Q: What does r2SCAN on r2SCAN+rVV10 geometries give for a surface Ga atom (bonded to 3 O, and to C of the adsorbate; 1.5 Å below the adsorbate-free surface's top heavy atom) beside reacted GaMe3 (split into C2H6Ga (on O) and CH3 (on Ga)) on bare amorphous InGaZnO4 (coverage 0.86 per nm²) (remark: one small patch, and a learned potential made the glass; other products may be lower)?
A: The Bader charge of Ga (ground state) is 1.68 e and the Bader charge of Ga (with the core hole, counting its charge) is 2.03 e.

Q: What does PBEsol give for the non-close-packed step running along [11-2] on the (111) surface of Cu (Fm-3m) (11-fold coordinated Cu atom (neighbors within 3.03 Å) on the stepped (132) surface with 5.0 Å wide terraces and unreconstructed single-layer steps)?
A: The outward displacement from the bulk site (normal to the vicinal surface) is 0.03 Å, the mean change in its bond lengths from the bulk is -0.3 % and the centre of its occupied d states (relative to the Fermi level) is -2.82 eV.

Q: What does B2GP-PLYP-D3(BJ)//ωB97X-D3(BJ) give for gaseous SiMeF (name: fluoro(methyl)silicon) (remark: not checked against measurements)?
A: The vertical ionization energy is 9.01 eV, the adiabatic ionization energy is 8.69 eV, the vertical electron affinity is 0.23 eV and the anion vertical detachment energy is 0.46 eV.

Task: estimate the rev-vdW-DF2 result for the elementary step SiFCH3* → SiCH3* + F* on the Ni-terminated (100) surface of δ-Ni2Si (axes b < a < c).
Answer: Si-F distance in the transition state (breaking bond) 2.15 Å, magnitude of the transition state's imaginary frequency (rigid slab) 168 cm-1, net Bader charge on the adsorbate in the transition state -0.09 e and zero-point correction to the forward barrier -0.02 eV